Calculated properties

| formula | system | theory | remark | ¹⁷O isotropic hyperfine coupling constant [MHz] | principal ¹⁷O hyperfine coupling constant of smallest magnitude [MHz] | ¹⁷O HFC tensor principal value of intermediate magnitude [MHz] | ¹⁷O HFC tensor principal value of greatest magnitude [MHz] |
|---|---|---|---|---|---|---|---|
| indium gallium oxide (amorphous, 1 In per 5 Ga) | O atom (neighbours Ga at 1.78 Å (which has 3 O), In at 2.09 Å (6 O), In at 2.19 Å (6 O); 3.19 Å from the defect) at an O vacancy holding one H (charge 0; as H on metal; the missing O was bonded to 1 In and 2 Ga; nearest metals In at 1.9 Å, Ga at 2.0 Å, Ga at 2.3 Å, Ga at 3.2 Å and Ga at 3.6 Å) | HSE06 on r2SCAN geometries | not checked against measurements; a learned potential made the glass; this form is never the stable one in HSE06 | -12.1 | -3.2 | -3.7 | -29.3 |
| amorphous InGaZnO4 quenched at 270 K/ps | O atom (neighbours Ga at 1.86 Å (which has 4 O), Zn at 1.90 Å (4 O), In at 2.10 Å (4 O); 2.7 Å from the defect) at an O vacancy (charge +1; the missing O was bonded to 2 In and 1 Zn; nearest metals Zn at 1.9 Å, In at 2.2 Å, In at 2.5 Å, Zn at 2.8 Å and Zn at 3.1 Å) | LAK on r2SCAN geometries | not checked against measurements; a learned potential made the glass; this form is never the stable one in HSE06 | -63.8 | -53.4 | -53.5 | -84.5 |
| amorphous multicomponent oxide with In, Ga and Zn cations in a mole ratio of 1:3:2 | O atom (neighbours Ga at 1.91 Å (which has 4 O), Zn at 2.00 Å (4 O), In at 2.16 Å (4 O), Zn at 2.22 Å (4 O); 3.09 Å from the defect) at an O vacancy holding one H (charge 0; as H on metal; the missing O was bonded to 2 In and 1 Ga; nearest metals In at 1.7 Å, In at 2.0 Å, Ga at 2.2 Å, Zn at 3.4 Å and Zn at 3.5 Å) | r²SCAN | not checked against measurements; a learned potential made the glass; this form is never the stable one in HSE06 | -43.3 | -37.2 | -37.4 | -55.4 |
| amorphous multicomponent oxide with In, Ga and Zn cations in a mole ratio of 1:3:6 | O atom (neighbours Zn at 1.91 Å (which has 3 O), Zn at 1.93 Å (4 O), Zn at 2.00 Å (4 O), Zn at 2.01 Å (3 O); 3.84 Å from the defect) at an O vacancy holding one H (charge 0; as H on metal; the missing O was bonded to 1 Ga and 3 Zn; nearest metals Zn at 1.8 Å, Ga at 1.9 Å, Zn at 2.2 Å, Zn at 2.7 Å and Zn at 3.5 Å) | r²SCAN | not checked against measurements; a learned potential made the glass; it may ionize in a larger cell; this form is never the stable one in HSE06 | -94.0 | -81.0 | -82.0 | -119 |
| amorphous multicomponent oxide with In, Ga and Zn cations in a mole ratio of 3:1:2 | O atom (neighbours Ga at 1.94 Å (which has 6 O), Zn at 1.99 Å (5 O), In at 2.05 Å (3 O), Zn at 2.33 Å (5 O); 3.69 Å from the defect) at an O vacancy (charge +1; the missing O was bonded to 1 In, 2 Ga and 1 Zn; nearest metals In at 1.8 Å, Ga at 2.1 Å, Zn at 2.1 Å, Ga at 2.2 Å and In at 3.8 Å) | LAK on r2SCAN geometries | not checked against measurements; a learned potential made the glass; it may ionize in a larger cell; this form is never the stable one in HSE06 | -28.0 | -20.8 | -21.0 | -42.4 |
| gallium zinc oxide (amorphous, 1 Ga per 5 Zn) | O atom (neighbours Ga at 1.89 Å (which has 4 O), Zn at 1.98 Å (4 O), Zn at 2.03 Å (4 O), Zn at 2.10 Å (3 O); 3.37 Å from the defect) at an O vacancy (charge +1; the missing O was bonded to 4 Zn; nearest metals Zn at 1.8 Å, Zn at 2.3 Å, Zn at 2.5 Å, Zn at 2.7 Å and Zn at 3.1 Å) | HSE06 on r2SCAN geometries | not checked against measurements; a learned potential made the glass; it may ionize in a larger cell; this form is never the stable one in HSE06 | -92.0 | -87.0 | -87.0 | -103 |
| glassy Ga2O3 | O atom (neighbours Ga at 1.86 Å (which has 4 O), Ga at 1.87 Å (3 O), Ga at 1.91 Å (4 O); 3.36 Å from the defect) at an O vacancy holding one H (charge 0; as H on metal; the missing O was bonded to 3 Ga; nearest metals Ga at 1.7 Å, Ga at 2.0 Å, Ga at 2.2 Å, Ga at 3.0 Å and Ga at 3.4 Å) | LAK on r2SCAN geometries | not checked against measurements; a learned potential made the glass; this form is never the stable one in HSE06 | -73.2 | -60.9 | -61.2 | -97.6 |
| amorphous In-Ga oxide (In:Ga = 1:2) | O atom (neighbours Ga at 1.94 Å (which has 5 O), In at 2.04 Å (3 O), In at 2.29 Å (7 O); 4.13 Å from the defect) at an O vacancy (charge +1; the missing O was bonded to 1 In and 2 Ga; nearest metals Ga at 1.5 Å, Ga at 2.1 Å, In at 2.2 Å, Ga at 3.4 Å and Ga at 3.4 Å) | r²SCAN | not checked against measurements; a learned potential made the glass; this form is never the stable one in HSE06 | -12.2 | -0.6 | -1.5 | -34.5 |
| indium zinc oxide (amorphous, 5 In per 1 Zn) | O atom (neighbours Zn at 1.94 Å (which has 4 O), Zn at 2.14 Å (5 O), In at 2.16 Å (6 O), In at 2.17 Å (4 O); 3.04 Å from the defect) at an O vacancy (charge +1; the missing O was bonded to 4 In; nearest metals In at 1.9 Å, In at 2.1 Å, In at 2.4 Å, In at 2.9 Å and In at 3.7 Å) | r²SCAN | not checked against measurements; a learned potential made the glass; it may ionize in a larger cell; this form is never the stable one in HSE06 | -44.1 | -34.2 | -34.4 | -63.9 |
| amorphous In-Ga-Zn oxide (In:Ga:Zn = 10:1:1) | O atom (neighbours In at 2.22 Å (which has 4 O), In at 2.23 Å (5 O), In at 2.28 Å (5 O), In at 2.48 Å (6 O); 2.76 Å from the defect) at an O vacancy holding one H (charge 0; as H on metal; the missing O was bonded to 4 In; nearest metals In at 1.9 Å, In at 2.3 Å, Zn at 2.6 Å, In at 2.8 Å and In at 2.9 Å) | r²SCAN | not checked against measurements; a learned potential made the glass; it may ionize in a larger cell; this form is never the stable one in HSE06 | -49.9 | -34.6 | -34.8 | -80.4 |
| amorphous multicomponent oxide with In, Ga and Zn cations in a mole ratio of 5:1:6 | O atom (neighbours Zn at 2.05 Å (which has 4 O), Zn at 2.06 Å (4 O), In at 2.22 Å (5 O), In at 2.28 Å (5 O); H at 2.14 Å; 2.14 Å from the defect) at interstitial H (charge 0; as H on metal; nearest metals Zn at 1.8 Å, Zn at 1.9 Å, In at 2.1 Å, Zn at 2.1 Å and In at 3.2 Å) | r²SCAN | a learned potential made the glass; the structure isn't a minimum in HSE06; this form is never the stable one in HSE06 | -55.0 | -25.0 | -26.0 | -113 |
| amorphous multicomponent oxide with In, Ga and Zn cations in a mole ratio of 1:4:1 | O atom (neighbours Ga at 1.78 Å (which has 3 O), Zn at 1.90 Å (4 O), In at 2.24 Å (6 O); 3.06 Å from the defect) at an O vacancy (charge +1; the missing O was bonded to 1 In, 1 Ga and 1 Zn; nearest metals Ga at 1.7 Å, In at 2.0 Å, Zn at 2.5 Å, Ga at 3.2 Å and Ga at 3.5 Å) | r²SCAN | not checked against measurements; a learned potential made the glass; this form is never the stable one in HSE06 | -23.9 | -8.6 | -9.4 | -53.8 |
| amorphous multicomponent oxide with In, Ga and Zn cations in a mole ratio of 2:1:2 | O atom (neighbours Zn at 2.01 Å (which has 4 O), In at 2.13 Å (4 O), In at 2.17 Å (5 O), Zn at 2.24 Å (5 O); 3.65 Å from the defect) at an O vacancy (charge +1; the missing O was bonded to 3 In; nearest metals In at 2.1 Å, In at 2.2 Å, In at 2.6 Å, In at 3.3 Å and Zn at 3.5 Å) | HSE06 on r2SCAN geometries | not checked against measurements; a learned potential made the glass; this form is never the stable one in HSE06 | -32.5 | -22.0 | -22.1 | -53.3 |
| indium zinc oxide (amorphous, 1 In per 2 Zn) | O atom (neighbours Zn at 1.94 Å (which has 4 O), Zn at 1.94 Å (3 O), In at 2.28 Å (5 O), In at 2.35 Å (6 O); 2.55 Å from the defect) at an O vacancy (charge +1; the missing O was bonded to 4 Zn; nearest metals Zn at 1.9 Å, Zn at 1.9 Å, Zn at 2.0 Å, Zn at 2.4 Å and Zn at 3.4 Å) | r²SCAN | not checked against measurements; a learned potential made the glass; it may ionize in a larger cell; this form is never the stable one in HSE06 | -45.4 | -36.6 | -36.6 | -63.1 |
| amorphous multicomponent oxide with In, Ga and Zn cations in a mole ratio of 1:2:1 | O atom (neighbours Ga at 1.80 Å (which has 3 O), In at 2.15 Å (5 O), In at 2.25 Å (6 O); 2.72 Å from the defect) at an O vacancy holding one H (charge 0; as H on metal; the missing O was bonded to 1 In, 1 Ga and 1 Zn; nearest metals In at 2.0 Å, Zn at 2.1 Å, Ga at 2.5 Å, Ga at 3.2 Å and Zn at 3.5 Å) | r²SCAN | not checked against measurements; a learned potential made the glass; this form is never the stable one in HSE06 | -46.5 | -30.5 | -31.0 | -78.1 |
| gallium zinc oxide (amorphous, 2 Ga per 1 Zn) | O atom (neighbours Ga at 1.80 Å (which has 4 O), Zn at 1.86 Å (3 O), Zn at 1.91 Å (4 O); 2.9 Å from the defect) at interstitial H (charge 0; as H on metal; nearest metals Zn at 1.7 Å, Zn at 2.8 Å, Ga at 3.2 Å, Ga at 3.3 Å and Ga at 3.4 Å) | LAK on r2SCAN geometries | a learned potential made the glass; this form is never the stable one in HSE06 | -9.4 | 0.1 | -0.5 | -27.8 |
| gallium zinc oxide (amorphous, 1 Ga per 2 Zn) | O atom (neighbours Ga at 1.85 Å (which has 4 O), Zn at 1.89 Å (4 O), Zn at 1.93 Å (3 O); 3.22 Å from the defect) at an O vacancy holding one H (charge 0; as H on metal; the missing O was bonded to 1 Ga and 3 Zn; nearest metals Ga at 1.8 Å, Zn at 2.1 Å, Zn at 2.2 Å, Zn at 3.0 Å and Ga at 3.3 Å) | LAK on r2SCAN geometries | not checked against measurements; a learned potential made the glass; this form is never the stable one in HSE06 | -57.9 | -48.7 | -48.7 | -76.4 |
| amorphous multicomponent oxide with In, Ga and Zn cations in a mole ratio of 1:1:4 | O atom (neighbours Zn at 1.96 Å (which has 4 O), Zn at 2.01 Å (4 O), In at 2.10 Å (5 O), In at 2.23 Å (5 O); 2.5 Å from the defect) at interstitial H (charge 0; as H on metal; nearest metals Zn at 1.8 Å, Zn at 2.0 Å, In at 2.4 Å, Zn at 2.6 Å and In at 3.0 Å) | r²SCAN | a learned potential made the glass; the structure isn't a minimum in HSE06; this form is never the stable one in HSE06 | -22.8 | -11.2 | -11.5 | -45.6 |
| amorphous multicomponent oxide with In, Ga and Zn cations in a mole ratio of 2:1:1 | O atom (neighbours Ga at 1.93 Å (which has 4 O), In at 2.16 Å (5 O), In at 2.25 Å (6 O), In at 2.38 Å (4 O); 2.67 Å from the defect) at an O vacancy (charge +1; the missing O was bonded to 3 In and 1 Zn; nearest metals In at 1.4 Å, In at 2.5 Å, In at 2.6 Å, Zn at 2.6 Å and Zn at 3.6 Å) | r²SCAN | not checked against measurements; a learned potential made the glass; it may ionize in a larger cell; this form is never the stable one in HSE06 | -106 | -97.0 | -98.0 | -122 |
| amorphous multicomponent oxide with In, Ga and Zn cations in a mole ratio of 3:1:1 | O atom (neighbours In at 2.03 Å (which has 4 O), In at 2.08 Å (4 O), In at 2.16 Å (6 O); 3.47 Å from the defect) at an O vacancy (charge +1; the missing O was bonded to 3 In and 1 Ga; nearest metals Ga at 1.7 Å, In at 2.2 Å, In at 2.5 Å, In at 2.9 Å and In at 3.4 Å) | HSE06 on r2SCAN geometries | not checked against measurements; a learned potential made the glass; this form is never the stable one in HSE06 | -53.4 | -41.1 | -41.5 | -77.6 |
| amorphous In-Ga-Zn oxide (In:Ga:Zn = 2:1:3) | O atom (neighbours Zn at 2.05 Å (which has 5 O), Zn at 2.08 Å (4 O), In at 2.16 Å (5 O), In at 2.16 Å (5 O); 3.47 Å from the defect) at an O vacancy (charge +1; the missing O was bonded to 2 In and 2 Zn; nearest metals In at 1.8 Å, Zn at 1.8 Å, Zn at 2.4 Å, In at 2.4 Å and Zn at 3.7 Å) | HSE06 on r2SCAN geometries | not checked against measurements; a learned potential made the glass; it may ionize in a larger cell; this form is never the stable one in HSE06 | -44.6 | -34.4 | -34.6 | -64.7 |